First-principles data

| Formula | Symmetry | Method | Density [g/cm3] | ⟨dNN⟩ [Å] | Cell parameter a [Å] | b lattice parameter [Å] | Unit-cell parameter c [Å] | Lattice parameter β (conventional cell) [degrees] |
|---|---|---|---|---|---|---|---|---|
| As1 Cs2 P3 Rb2 Zn4 | Cm | HSE06 | 4.240 | 2.824 | 23.76 | 4.159 | 7.206 | 107.7 |